S (space group P3221) (at 1.5 GPa) was studied in GLLB-SC, where its computed E_g (direct) equals 3.508 eV.